La2Ag3Zn (Pmm2) by DFT (r2SCAN) -> imaginary dielectric function ε2 (interband only) at 0.5 eV 86, imaginary dielectric function ε2 (interband only) at 0.75 eV 55, imaginary dielectric function ε2 (interband only) at 1 eV 46, imaginary dielectric function ε2 (interband only) at 1.25 eV 32, imaginary dielectric function ε2 (interband only) at 1.5 eV 25, imaginary dielectric function ε2 (interband only) at 2 eV 8.8
La₃Ag₄Si₂ (C2/m) by DFT (r2SCAN) -> elastic stiffness constant C44 35.4 GPa, elastic stiffness constant C55 33.2 GPa, elastic stiffness constant C66 33.6 GPa, elastic stiffness constant C15 -12.4 GPa, elastic stiffness constant C25 -5.3 GPa, elastic stiffness constant C35 -12.7 GPa
CaGeF6 (P312) by DFT (r2SCAN) -> elastic stiffness constant C11 59.1 GPa, elastic stiffness constant C12 28.8 GPa, elastic stiffness constant C13 39.8 GPa, elastic stiffness constant C33 98.8 GPa, elastic stiffness constant C44 45.1 GPa, elastic stiffness constant C15 16.9 GPa
LiSrLa3MnO8 (Amm2) by r²SCAN+U -> magnetic moment per atom 0.00 μ_B/atom